DFT results

Within r2SCAN, rubidium copper tantalum telluride (Rb2CuTaTe4) (#70) is found to have a volumetric mass density of 5.08 g/cc, an E_hull (compound itself excluded from the hull) of -1 meV/atom and a cohesive energy of 3.59 eV per atom. Sn2TeS3Cl2 (P1) was studied in r²SCAN+rVV10, where its volumetric mass density equals 3.77 g/cc, its E_hull (compound itself excluded from the hull) equals 35 meV/atom and its cohesive energy equals 3.29 eV per atom. calcium zinc silicide (CaZnSi) (#194) was studied in r2SCAN, where its volumetric mass density equals 3.51 g/cc, its E_hull (compound itself excluded from the hull) equals -54 meV/atom, its cohesive energy equals 3.27 eV per atom and its total DOS at the Fermi energy equals 0.14 per eV per atom. titanium tantalum oxide (TiTa2O7) (#12) was studied in r²SCAN+U, where its volumetric mass density equals 6.47 g/cc and its E_hull (compound itself excluded from the hull) equals 36 meV/atom. Within r2SCAN, Ta6O (Fddd) is found to have a volumetric mass density of 16.05 g/cc, an E_hull (compound itself excluded from the hull) of 12 meV/atom, a cohesive energy of 7.84 eV per atom and a total DOS at the Fermi energy of 0.53 per eV per atom. Within r²SCAN+rVV10, cadmium telluride (CdTe3) (#9) is found to have a volumetric mass density of 6.36 g/cc and a cohesive energy of 2.38 eV per atom. Within r2SCAN, HNa3Te (#194) is found to have a volumetric mass density of 3.10 g/cc, an E_hull (compound itself excluded from the hull) of 24 meV/atom and a cohesive energy of 2.34 eV per atom. Within r2SCAN, Be2Ge5N8 (#12) is found to have a volumetric mass density of 5.21 g/cc, an E_hull (compound itself excluded from the hull) of 66 meV/atom and a cohesive energy of 4.77 eV per atom. yttrium bismuth nickel oxide (YBiNi2O7) (#74) was studied in r²SCAN+U, where its volumetric mass density equals 7.15 g/cc, its E_hull (compound itself excluded from the hull) equals 145 meV/atom and its total DOS at the Fermi energy equals 0.27 per eV per atom. half-Heusler ScNiBi (F-43m) was studied in r2SCAN, where its volumetric mass density equals 8.67 g/cc, its E_hull (compound itself excluded from the hull) equals -136 meV/atom and its cohesive energy equals 4.36 eV per atom. Within r²SCAN+rVV10, NbON (Pca21) is found to have a volumetric mass density of 6.54 g/cc, an E_hull (compound itself excluded from the hull) of 44 meV/atom and a cohesive energy of 6.82 eV per atom. CuPtGe2O7 (Cmmm) was studied in r²SCAN+U, where its volumetric mass density equals 7.69 g/cc and its E_hull (compound itself excluded from the hull) equals 55 meV/atom.